Computed values

orthorhombic CsAuHgSe2 (space group Cmme) by MACE-MPA-0 (machine-learned potential) => shear modulus (Hill average) 3.47 GPa, Young's modulus (Hill average) 9.62 GPa, Poisson's ratio (Hill average) 0.388, longitudinal speed of sound in a polycrystal 1.698 km/s, transverse speed of sound in a polycrystal 0.726 km/s, elastic Debye temperature 74.84 K
La2Rh4FeAs3 (space group P-4m2) by AM05 => net magnetic moment 0.30 μB per atom
CoAuInSb (space group Pmn21) by DFT-r2SCAN => lattice constant a 4.044 Å, lattice constant b 5.301 Å, lattice constant c 7.363 Å, density 10.36 g/cm³, mean distance to the nearest neighbour 2.613 Å
tetragonal Pd8Cu (space group I4/mmm) by DFT-PBEsol => volume 14.2 Å³ per atom